Computed values

| formula | symmetry | system | theory | remark | result |
|---|---|---|---|---|---|
| In2Cu6N | Fm-3m | - | DFT (LDA) | doubtful | density of electronic states g(E) within roughly 0.2 eV on either side of the Fermi level 0.468 states/eV per atom |
| CuNi3Si2 | P6/mmm | - | hybrid DFT (HSE06) | - | density of electronic states g(E) within roughly 0.2 eV on either side of the Fermi level 0.396 states/eV per atom |
| Pt2LaSi2 | I4/mmm | - | BEEF-vdW | - | density of electronic states g(E) within roughly 0.2 eV on either side of the Fermi level 0.595 states/eV per atom |
| PtTe5 | P2/m | strained +1.12% in shear between [010] and [100] | hybrid DFT (HSE06) | - | density of electronic states g(E) within roughly 0.2 eV on either side of the Fermi level 0.114 states/eV per atom; strain energy 0.415 meV/atom; shear component of the stress tensor 0.406 GPa |
| YTiN | P4/nmm | - | rSCAN | - | density of electronic states g(E) within roughly 0.2 eV on either side of the Fermi level 0.701 states/eV per atom |
| GePb8C | R3m | - | DFT (LDA) | - | density of electronic states g(E) within roughly 0.2 eV on either side of the Fermi level 0.363 states/eV per atom |
| GaMgPt2 | P4/mmm | - | AM05 | - | density of electronic states g(E) within roughly 0.2 eV on either side of the Fermi level 0.289 states/eV per atom; Fermi-surface average of v_F 7.445 10⁵ m/s |
| Co4Fe3Ge | P4/mmm | P = 4 GPa | DFT-PBEsol | - | density of electronic states g(E) within roughly 0.2 eV on either side of the Fermi level 0.782 states/eV per atom; electron spin polarization in an energy window around E_F -52.84 %; largest atomic spin magnetic moment 2.787 μ_B |
| Al2Co3Si | P4/mmm | - | BEEF-vdW | - | density of electronic states g(E) within roughly 0.2 eV on either side of the Fermi level 0.405 states/eV per atom; electron spin polarization in an energy window around E_F 47.56 %; largest atomic spin magnetic moment 0.552 μ_B |
| Al4Rh3Ru | P4/mmm | same cell size and shape as RuCo3Al4 | HISS | - | density of electronic states g(E) within roughly 0.2 eV on either side of the Fermi level 0.117 states/eV per atom |
| SnCd2SiAs4 | I-42m | - | BEEF-vdW | - | density of electronic states g(E) within roughly 0.2 eV on either side of the Fermi level 0.153 states/eV per atom |
| Cu2Zr3Hf | P4mm | - | DFT-PBEsol | - | density of electronic states g(E) within roughly 0.2 eV on either side of the Fermi level 0.590 states/eV per atom |